Calculated properties

bare rutile TiO2(110), ordered monolayer of the phosphonic acid C8H19O3P (R-PO(OH)2 → RPO3H* + H*, R = octyl, H* on a surface anion), molecular coverage 5.23 nm⁻², 2 per periodic cell by BEEF-vdW on rev-vdW-DF2 geometries (remark: not checked against measurements; sensitive to the slab's thickness; not every molecule is bonded to the surface; protons moved, so the layer isn't quite the equation's product) → grafting energy per molecule from the vapour onto the ungrafted surface (favourable when negative) -1.70 eV
gaseous Ni(N2), name: (dinitrogen)nickel by CCSD(T)//ωB97X-D3(BJ) (remark: not checked against measurements; a large triples correction) → ionization energy without geometry relaxation 7.45 eV, IE_ad 7.31 eV, adiabatic electron affinity (anion is a weakly bound complex of fragments) 0.27 eV